First-principles data

Compound	System	Method	Remark	Overall reaction energy per removed atom [eV]
α-AlF3(01-12) carrying one AlF3 adspecies	reaction Al* + 3 F* + 3 SiH4(g) → AlH3(g) + 3 SiH3F(g) at the added Al atom (originally bonded to 5 F), surface unit cell of 1.92 nm²	HSE06-D3(BJ)//r2SCAN+rVV10	r2SCAN+rVV10 missed its lab check on which materials etch	5.01
a-Al2O3 with an areal fluorine density of 7.2×10¹⁴ cm⁻²	reaction Al* + 3 F* + Sn(acac)2(g) → Al vacancy + AlF2(acac)(g) + SnF(acac)(g) at a top Al atom (originally bonded to 2 O and 2 F), surface unit cell of 1.11 nm²	HSE06-D3(BJ)//r2SCAN+rVV10	r2SCAN+rVV10 missed its lab check on which materials etch; one patch of a glass that a learned potential made; the surface is metastable, as it has a lower form	1.79
Cl-covered monoclinic HfO2(-111), 9.2 Cl atoms/nm²	reaction Hf* + 4 Cl* + 3 HNMe2(g) → Hf vacancy + HfCl(NMe2)3(g) + 3 HCl(g) at a top Hf atom (originally bonded to 4 O and 3 Cl), surface unit cell of 1.31 nm²	r2SCAN+rVV10	this method missed its lab check on which materials etch; includes the strain of a crowded layer; may include a rearrangement of the surface	4.17
fluorinated β-Ga2O3(010), with 11.6 F per nm²	reaction Ga* + 3 F* + H(Me2amd)(g) → Ga vacancy + GaF2(Me2amd)(g) + HF(g) (Me2amd = N,N'-dimethylacetamidinate) at a top Ga atom (originally bonded to 3 F and 2 O), 1.37 nm² cell	HSE06-D3(BJ)//r2SCAN+rVV10	r2SCAN+rVV10 missed its lab check on which materials etch; the surface is metastable, as it has a lower form	3.58